Computed values

1. Nb3W3C5 (Cm): PET-MAD-S 1.6 (machine-learned potential) bulk modulus K 101 GPa